First-principles data

[DFT-LDA] Hf₃VC₄ [Pm-3m, #221]: transverse elastic wave velocity in the polycrystal = 4.069 km/s, Debye temperature (elastic) = 598.8 K
[HISS] Zn₃Hg₃Se₂S₄ [Cm, #8]: transverse elastic wave velocity in the polycrystal = 1.995 km/s, Debye temperature (elastic) = 232.9 K
[PET-MAD-S 1.6 (machine-learned potential)] Cu₂HgSiSeS₃ [Cm, #8]: transverse elastic wave velocity in the polycrystal = 2.202 km/s, Debye temperature (elastic) = 270.8 K
[DFT-LDA] LiAuS [Cmcm]: transverse elastic wave velocity in the polycrystal = 1.199 km/s, Debye temperature (elastic) = 153.0 K
[PET-OMat-S (machine-learned potential)] Ni₃Ag₂AuIn₆ [R-3, #148]: transverse elastic wave velocity in the polycrystal = 1.560 km/s, Debye temperature (elastic) = 190.6 K
[DFT (PBEsol)] Mn₅Al₂ [R-3m, #166] (remark: doubtful): transverse elastic wave velocity in the polycrystal = 3.725 km/s, Debye temperature (elastic) = 550.8 K
[SevenNet-0 (machine-learned potential)] Mg₂Hg₂Te₃Se [Cm, #8]: transverse elastic wave velocity in the polycrystal = 1.424 km/s, Debye temperature (elastic) = 147.8 K
[PET-OMat-S (machine-learned potential)] Zr2Zn2AlIn3 [Fmmm]: transverse elastic wave velocity in the polycrystal = 2.653 km/s, Debye temperature (elastic) = 325.0 K
[DFT (PBEsol)] K₂Au₂Se₃S [Amm2, #38]: transverse elastic wave velocity in the polycrystal = 1.405 km/s, Debye temperature (elastic) = 157.0 K
[DFT (PBEsol)] PbMg₂ZnSe₄ [Pm, #6]: transverse elastic wave velocity in the polycrystal = 1.504 km/s, Debye temperature (elastic) = 168.8 K
[DFT (PBEsol)] MgSiPAs [I212121]: transverse elastic wave velocity in the polycrystal = 3.129 km/s, Debye temperature (elastic) = 372.3 K
[DFT (PBEsol)] CsCaBr₂Cl [Cmmm, #65]: transverse elastic wave velocity in the polycrystal = 1.792 km/s, Debye temperature (elastic) = 183.8 K
[PET-OMAD-S (machine-learned potential)] La₃LuS₄TeSe [P1, #1]: transverse elastic wave velocity in the polycrystal = 1.639 km/s, Debye temperature (elastic) = 173.1 K
[PET-MAD-S 1.6 (machine-learned potential)] Sc₄Pd₄Ag₃Au [Imm2, #44]: transverse elastic wave velocity in the polycrystal = 2.122 km/s, Debye temperature (elastic) = 272.2 K
[MACE-MPA-0 (machine-learned potential)] BaSr₂BPO₃ [P6₃mc, #186]: transverse elastic wave velocity in the polycrystal = 2.825 km/s, Debye temperature (elastic) = 343.3 K
[PET-MAD-S 1.6 (machine-learned potential)] Rb₄I₃BrF₄ [Amm2, #38]: transverse elastic wave velocity in the polycrystal = 1.346 km/s, Debye temperature (elastic) = 145.8 K